{"compound": "α-Al2O3", "space_group": "R-3c", "system": "Hf on Al's site next to Zn on Al's site, charge +1, spin 1/2, about C1 symmetry, nucleus: O with 2 Al at 1.86 to 1.88 Å, 1 Hf at 2.09 Å and 1 Zn at 2.12 Å, 3.99 Å from the atom with the most spin", "method": "DD-PBE0 on HSE06 geometries", "remark": "HSE06, which gave the structure, may spread the hole too far", "¹⁷O isotropic hyperfine coupling constant [MHz]": -18.5, "A_dip(¹⁷O) (A∥ = A_iso + 2A_dip) [MHz]": -14.9, "electric quadrupole interaction constant eQV_zz/h of O-17 [MHz]": 2.82, "Voronoi spin population of the atom [electrons]": 0.086}
{"compound": "monoclinic HfO2", "space_group": "No. 14", "system": "Os(Hf) defect, charge +2, spin 1, about C1 symmetry, nucleus: O with 1 Os at 1.97 Å and 2 Hf at 2.12 Å, 1.97 Å from the atom with the most spin", "method": "DD-PBE0 on HSE06 geometries", "¹⁷O isotropic hyperfine coupling constant [MHz]": -4.37, "A_dip(¹⁷O) (A∥ = A_iso + 2A_dip) [MHz]": -4.10, "electric quadrupole interaction constant eQV_zz/h of O-17 [MHz]": -5.75, "Voronoi spin population of the atom [electrons]": 0.055}